CsRbAg₂F₆ [#123], P4/mmm-ordered, unlike-pair fraction 67% by GGA-PBEsol (remark: doubtful: the cells may differ in a second way, such as a distortion that only some of them made, so their differences needn't come from the stated change) -> density of states within about 0.4 eV of the Fermi level 0.274 states/eV per atom, energy relative to the I422 order -0.016 meV/atom
Fe₅CuSe₆ [#148], +1.5% (0001) biaxial strain, out-of-plane dimension fixed by GGA-PBEsol -> density of states within about 0.4 eV of the Fermi level 1.033 states/eV per atom, spin polarisation near the Fermi level -40.40 %, largest spin moment on one atom 2.541 μB
Au4Al5Ga3 [P-42m], P-42m order with 58% unlike pairs by optB88-vdW -> density of states within about 0.4 eV of the Fermi level 0.336 states/eV per atom
TiV₃Co₄Si₄ [#6], +1.6% strain applied along the [100] axis by GGA-PBEsol -> density of states within about 0.4 eV of the Fermi level 0.745 states/eV per atom, energy relative to the unstrained cell 2.297 meV/atom, uniaxial stress, positive in tension 3.960 GPa
MgCr4O8 [F-43m] by LDA (remark: doubtful) -> density of states within about 0.4 eV of the Fermi level 0.508 states/eV per atom, spin polarisation near the Fermi level 99.73 %
ZrTiN₂ [#12] by revTPSS -> density of states within about 0.4 eV of the Fermi level 0.393 states/eV per atom
CGeSi10 [Cm] by GGA-PBE -> density of states within about 0.4 eV of the Fermi level 0.080 states/eV per atom
ZrTi₃Si₄ [#36], under biaxial strain of -1.5% in the (100) plane by GGA-PBE -> density of states within about 0.4 eV of the Fermi level 0.384 states/eV per atom, energy relative to the unstrained cell 6.001 meV/atom, mean in-plane stress, positive in tension -4.271 GPa
V₂WMoS₈ [#25], under biaxial strain of +0.75% in the (010) plane by r²SCAN+rVV10 (remark: doubtful) -> density of states within about 0.4 eV of the Fermi level 0.430 states/eV per atom
W₃ReS₈ [#25], +2.4% strain applied along the [001] axis by r²SCAN+D3(BJ)-ATM -> density of states within about 0.4 eV of the Fermi level 0.205 states/eV per atom, energy relative to the unstrained cell 6.117 meV/atom, uniaxial stress, positive in tension 4.437 GPa
Nb₃Ti₂Si₃ [#193] by r²SCAN -> density of states within about 0.4 eV of the Fermi level 0.838 states/eV per atom
FeNiO₂ [#123] by GGA-PBE (remark: doubtful) -> density of states within about 0.4 eV of the Fermi level 0.904 states/eV per atom, spin polarisation near the Fermi level -74.02 %